Simulation summary

r2SCAN+rVV10 run on stannite-type Cu2HgSnTe4, indium atom occupying a copper lattice site (In_Cu), sublattice concentration 1/8 finished: substitution energy = 0.53 eV
PBEsol run on L12 Fe3Pt (Pm-3m), palladium atom occupying a platinum lattice site (Pd_Pt), sublattice concentration 1/8 finished: substitution energy = 0.56 eV
r2SCAN run on InAlAsSb (R3m), tellurium atom occupying an antimony lattice site (Te_Sb) (next to 1 Al and 3 In), sublattice concentration 1/8 (remark: doubtful) finished: substitution energy = 0.12 eV
HSE06 run on GeS2 (germanium disulfide) (Fdd2), indium atom occupying a germanium lattice site (In_Ge) (site 1 of 2), sublattice concentration 1/12 (remark: doubtful: it includes the strain energy of another functional's geometry) finished: substitution energy = 1.39 eV